Calculated properties

With r2SCAN+rVV10//rev-vdW-DF2, we obtain for cyclic surface species [CH2CH2CH2CHCHCH] on the Al termination of RuAl(100) (remark: the same calculation in rev-vdW-DF2 missed its lab check) a formation energy relative to CH4(g) and H2(g) of 5.28 eV. With transition-state theory on ωB97M-V//r2SCAN+rVV10, we obtain for the reaction O-H* + HfCpCl3 → O-HfCl3* + CpH (HfCpCl3 = trichloro(cyclopentadienyl)hafnium) at a full inhibitor layer of acetic acid (bound by AcOH + OH* → C2H3O2* + H2O; 3.4 per nm²) on amorphous SiO2 with 4.1 OH per nm² (1.45 nm² cell, gas at 10 Pa) (remark: not checked against measurements; one patch of a glass that a learned potential made; the slab has a lower form; with estimated vibrations) a common logarithm of the net per-site reaction rate in s⁻¹ at 150 °C, competition from other reactions ignored of -22.0, a common logarithm of the net per-site reaction rate in s⁻¹ at 250 °C, competition from other reactions ignored of -18.2 and a common logarithm of the net per-site reaction rate in s⁻¹ at 350 °C, competition from other reactions ignored of -15.7. Calculations on calcium in an interstitial position in c-silicon (global-minimum configuration found for each charge state) with HSE06 hybrid DFT yield a principal value of the isotropic elastic dipole tensor, P, for q = +2 and E_F = E_VBM (positive = expansive) of 14.7 eV. Calculations on MoCl5 adsorbed on the (0001) face of β-Si3N4 carrying 6.0 × 10¹⁴ cm⁻² OH and 6.0 × 10¹⁴ cm⁻² NH (adsorbed as the whole molecule, 0.67 per square nanometre) with ωB97M-V//r2SCAN+rVV10 (remark: not checked against measurements; the surface is metastable, as it has a lower form; a bond of the surface opens) yield an energy of adsorption, negative when adsorption is favorable of -1.57 eV.